Simulation summary

When Ba1 Cu1 Si2 (space group No. 63) is calculated with DFT-PBEsol, the formation energy per atom is -0.33 eV per atom.

We ran DFT (LDA) on Fe1 Ni2 Pd1 (space group No. 123) (remark: doubtful: it includes the strain energy of another functional's geometry) and found that its formation energy per atom is -0.01 eV per atom.

We ran DFT-r2SCAN on Al2 Ca1 Pd4 Sr1 (space group No. 11) (2/2 superlattice) and found that its formation energy per atom is -0.79 eV per atom.

When As4 Mn1 Ru1 (space group No. 10) is calculated with MS-PBEl (remark: doubtful: it includes the strain energy of another functional's geometry), the formation energy per atom is -0.33 eV per atom.